First-principles data

GW (G0W0 from PBEsol) run on SrAl2ZrO6 [R32, rhombohedral] finished: calculated smallest direct gap = 5.265 eV
r²SCAN+D3(BJ) run on CSe2 [Pbcn, orthorhombic], at 2 GPa finished: calculated smallest direct gap = 1.956 eV
HSE06 run on Pb4SnSe2Te3 [R-3m, rhombohedral], +2.25% biaxial strain in the (0001) plane, other dimensions held finished: calculated smallest direct gap = 0.885 eV, energy relative to the unstrained cell = 9.661 meV/atom, mean in-plane stress, positive in tension = 2.094 GPa
r²SCAN+D4 run on C4H5BrN2O [P-1, triclinic], at 2 GPa finished: calculated smallest direct gap = 3.862 eV
HSE06 run on MgHg4S5 [P3m1, trigonal], -2% uniaxial strain along [1-100] finished: calculated smallest direct gap = 0.702 eV
evGW@r²SCAN run on ZrGa2F8 [C2/m, monoclinic], on the lattice of TiGa2F8 finished: calculated smallest direct gap = 8.498 eV
PBEsol run on Cd2SSe [P3m1] finished: calculated smallest direct gap = 0.632 eV
HSE06 run on Pb3Mg3S2Se4 [P-3m1] finished: calculated smallest direct gap = 1.349 eV